Calculated properties

[LDA] BiTeS (C2/m, monoclinic), +3.6% uniaxial strain along [010]: volume = 29.6 Å³/atom
[HSE06+D3(BJ)] NbTe2Br2 (P-1, triclinic), on the lattice of NbSe2Br2 (remark: without LO-TO splitting): top zone-centre optical mode = 296 cm⁻¹
[r²SCAN] TaCu2 (I4/mmm): electronic DOS in a window of about ±0.2 eV centered on the Fermi energy = 0.770 states/eV per atom, Fermi velocity averaged over the Fermi surface = 5.497 10⁵ m/s, direction-averaged Drude plasma frequency = 7.198 eV, ω_p (basal plane) = 7.691 eV, unscreened plasma frequency along c = 6.095 eV, (ρλ)_avg over directions = 5.830 10⁻¹⁶ Ω m²
[rMS-RPBEl] RuIn3 (P4_2/mnm, tetragonal), +1.6% uniaxial strain along [110]: E_strained − E_unstrained = 2.017 meV/atom, uniaxial stress (tension positive) = 1.992 GPa
[r2SCAN+rVV10] HfZrZnIn (I4/mmm, tetragonal): formation energy = -0.30 eV atom⁻¹
[HSE06] BaZrN2 (I-42d, tetragonal) (remark: doubtful: it includes the strain energy of another functional's geometry): total-energy difference E − E_P4/nmm = 83.48 meV/atom
[CHGNet 0.3.0 (machine-learned potential)] SrCoCu2O4 (P4/mmm, tetragonal): lowest optical phonon frequency at Γ (imaginary shown as negative) = -362.7 cm⁻¹
[r²SCAN] RuCuZn (P4/nmm), on the lattice of RuCuAl: lowest optical phonon frequency at Γ (imaginary shown as negative) = 114.6 cm⁻¹
[GGA-PBEsol] MgCd2Zn3S6 (P3m1, trigonal) (remark: without LO-TO splitting): top zone-centre optical mode = 386 cm⁻¹
[MACE-MPA-0 (machine-learned potential)] CoPdNi2N (P4/mmm, tetragonal) (remark: not the ground state): B_0 = 197 GPa
[GFN1-xTB (tight binding)] InAl3As4 (P-43m), +0.8% uniaxial strain along [001]: volume = 22.6 Å³/atom
[LDA] BeZnSnPbAs4 (I-4) (remark: doubtful: it includes the strain energy of another functional's geometry): formation energy = -0.07 eV atom⁻¹
[PET-OMAD-S (machine-learned potential)] LaPd2Au (P4/mmm, tetragonal): G_H = 22.65 GPa, Young's modulus (Voigt–Reuss–Hill average) = 63.51 GPa, elastic constant C11 = 154.2 GPa, elastic constant C12 = 88.62 GPa, elastic constant C13 = 85.01 GPa, elastic constant C33 = 145.1 GPa
[LDA] B2 nickel monoaluminide (Pm-3m, cubic), +1.5% shear strain between [110] and [001]: lowest optical phonon frequency at Γ (imaginary shown as negative) = 301.0 cm⁻¹
[GGA-PBEsol] LaYGeMoO8 (I-4) (remark: doubtful: the cell is unstable against strain in DFT): elastic constant C11 = 219.2 GPa, elastic constant C12 = 136.7 GPa, elastic constant C13 = 89.89 GPa, elastic constant C33 = 196.7 GPa, elastic constant C44 = 26.04 GPa
[r2SCAN+D4] GaBAsSb (P3m1, trigonal) (remark: doubtful): electronic DOS in a window of about ±0.4 eV centered on the Fermi energy = 0.105 states/eV per atom